First-principles data

| Crystal | Case | Functional | Remark | on-site IFC of Ir (softest axis) [eV/Å²] | on-site IFC of Ir (intermediate axis) [eV/Å²] | on-site IFC of Ir (stiffest axis) [eV/Å²] |
|---|---|---|---|---|---|---|
| 4H-SiC | C-site Ir, 4H structure, iridium off-center at the quasicubic carbon site, in the -1 charge state | hybrid DFT (HSE06) | from a small supercell, whose images affect the defect strongly | 24.9 | 25.4 | 32.7 |